{"compound": "monoclinic In3BAs4", "space_group": "Cm", "method": "AM05", "atomic volume [A^3/atom]": 24}
{"compound": "tetragonal Ba2ScBiN6", "space_group": "P4/mmm", "method": "r²SCAN+SOC", "atomic volume [A^3/atom]": 16}
{"compound": "LaScPtFeZn4", "space_group": "Amm2", "method": "PET-OMat-S (machine-learned potential)", "atomic volume [A^3/atom]": 18}
{"compound": "Ti3AlN", "space_group": "Pm-3m", "system": "-1.5% biaxial strain in the (111) plane", "method": "PBEsol", "atomic volume [A^3/atom]": 13}
{"compound": "tetragonal K2CuAuI6", "space_group": "I4/mmm", "method": "vdW-DF-C09", "atomic volume [A^3/atom]": 36}
{"compound": "trigonal Ge2CdBr6", "space_group": "P-31m", "method": "rev-vdW-DF2", "atomic volume [A^3/atom]": 29}
{"compound": "monoclinic Ag2Ga3Sn", "space_group": "C2/m", "method": "r2SCAN", "atomic volume [A^3/atom]": 19}
{"compound": "trigonal CoAu2Cu3Sn6", "space_group": "P3m1", "method": "MACE-MPA-0 (machine-learned potential)", "atomic volume [A^3/atom]": 20}